formula & system & functional & remark & log₁₀ of the reaction probability per gas-surface collision at 300 °C, without blocking by the layer \\
\hline
reaction RhF6* → RhF5* + F* on Si-terminated MnP-type RhSi(011) (axes b < a < c) precovered with 10.1 F per nm² & 1.58 nm² surface supercell & harmonic transition-state theory on optB88-vdW//rev-vdW-DF2 & the same calculation in rev-vdW-DF2 missed its lab check on clean surfaces' barriers; the layer has a lower arrangement that the search missed; the saddle has no imaginary mode on a rigid slab; a structure isn't fully relaxed; the surface itself rearranges; the layer rearranges into a higher form than its reference, and a lower one may exist; may include a further rebuilding of the surface; any barrier to entering the layer is left out; may be too fast, as any rise to the separated fragments isn't counted & 0.0 \\
reaction Mo(CH2CHCH2)Cp(CO)2* → Mo(CH2CHCH2)Cp(CO)* + CO* on Mo(321) precovered with 1.8 CH2CHCH2 per nm² & 1.67 nm² surface supercell & harmonic transition-state theory on r2SCAN+rVV10//rev-vdW-DF2 & the same calculation in rev-vdW-DF2 missed its lab check on clean surfaces' barriers; the layer rearranges into a higher form than its reference, and a lower one may exist; the search may have missed a lower arrangement of the layer; may be too fast, as any rise to the separated fragments isn't counted & 0.0 \\
the reaction H2* → 2 H* on Rh(211) precovered with 7.5 O per nm² & 1.07 nm² cell & harmonic transition-state theory on r2SCAN+rVV10//rev-vdW-DF2 & the same calculation in rev-vdW-DF2 missed its lab check on clean surfaces' barriers; any barrier to entering the layer is left out; the slab's lower magnetic state isn't used & 0.0 \\
HCOOH* → COOH* + H* on EtCp-precovered Ir(111) (1.2 EtCp/nm²) & 1.61 nm² surface supercell & harmonic transition-state theory on r2SCAN+rVV10//rev-vdW-DF2 & the same calculation in rev-vdW-DF2 missed its lab check on clean surfaces' barriers; any barrier to entering the layer is left out & -2.3 \\
reaction MoH2Cp2* → MoH2(cyclo[CCHCHCHCH])(Cp)* + H* on Si-terminated tetragonal MoSi2(112) precovered with 4.8 I per nm² & 1.65 nm² surface supercell & harmonic transition-state theory on rev-vdW-DF2 & this method missed its lab check on clean surfaces' barriers; the surface itself rearranges; the layer rearranges into a higher form than its reference, and a lower one may exist; any barrier to entering the layer is left out; may be too fast, as any rise to the separated fragments isn't counted & -5.3 \\
RuCl₂(CO)₃(ads) → RuCl₂(CO)₂(ads) + CO(ads) on the Al-terminated (100) surface of RuAl at a C₂H₅ precoverage of 3.7 nm⁻² & 1.07 nm² cell & harmonic transition-state theory on optB88-vdW//rev-vdW-DF2 & the same calculation in rev-vdW-DF2 missed its lab check on clean surfaces' barriers; may be too fast, as any rise to the separated fragments isn't counted & 0.0 \\
reaction Co(CH$_{2}$CHCH$_{2}$)(CO)$_{3}$* → Co(CO)$_{3}$* + CH$_{2}$CHCH$_{2}$* on Co/Si-terminated CoSi(100) precovered with 15.4 H per nm² & 1.56 nm² surface supercell & harmonic transition-state theory on optB88-vdW//rev-vdW-DF2 & the same calculation in rev-vdW-DF2 missed its lab check on clean surfaces' barriers; DFT didn't follow the whole path; may be too fast, as any rise to the separated fragments isn't counted & -5.8 \\
surface reaction Al(CH$_{3}$)$_{2}$Cl(ads) → Al(CH$_{3}$)$_{2}$(ads) + Cl(ads) on Al/Co-terminated CoAl(110) initially covered with PF$_{3}$ at 3.3 per nm² & 0.91 nm² surface supercell & harmonic transition-state theory on r2SCAN+rVV10//rev-vdW-DF2 & the same calculation in rev-vdW-DF2 missed its lab check on clean surfaces' barriers; the energy of spin polarization is rev-vdW-DF2's; the saddle is mainly another motion than the bond's breaking; the slab's lower magnetic state isn't used; may be too fast, as any rise to the separated fragments isn't counted & 0.0 \\